Calculated properties

monoclinic HfO2 (space group P21/c), interstitial W, charge +3, spin 1/2, about C1 symmetry by DFT-HSE06 -> summed spin population Σρ(Hf) 0.10 electrons, summed spin population Σρ(O) 0.27 electrons, summed spin population Σρ(W) 0.62 electrons
zircon-type hafnium(IV) silicate, Si_Hf defect, spin-1/2 center with charge +1 and roughly C1 symmetry by DD-PBE0 on HSE06 geometries (remark: a lower, rearranged state exists) -> summed spin population Σρ(Hf) -0.01 electrons, summed spin population Σρ(O) 1.03 electrons, summed spin population Σρ(Si) -0.02 electrons
monoclinic HfZrO4 (hafnium zirconate) (space group Pc), Vac_O defect, polar orthorhombic polymorph, (001) planes occupied alternately by hafnium and zirconium, net charge -1, electron spin 1/2, at the oxygen position averaging 2.19 Å from 2 Hf and 2 Zr, symmetry close to C1 by r2SCAN on HSE06 geometries -> summed spin population Σρ(Hf) 0.22 electrons, summed spin population Σρ(O) 0.28 electrons, summed spin population Σρ(Zr) 0.50 electrons